Computed values

Q: What does LAK give for Pb2ZrSnO6 [I4mm]?
A: The CBM effective mass is 0.34 m_e.

Q: What does MS2 give for beta-quartz SiO₂ (under biaxial strain of +4.5% in the (0001) plane, other dimensions fixed)?
A: The CBM effective mass is 0.48 m_e.
When SiO2 (amorphous) is measured, the electron mass is 0.5 m_e (film, tunnelling effective mass, thermally grown thin oxide, Fowler-Nordheim tunnelling).

Task: estimate the LDA result for rhombohedral BiIn₃O₆ [R3, No. 146] (under biaxial strain of +2% in the (0001) plane, other dimensions fixed).
Answer: CBM effective mass 0.85 m_e

Task: estimate the WC result for In5AlP6 [P-4m2] (+2.4% uniaxial strain along [001], other dimensions held).
Answer: CBM effective mass 0.05 m_e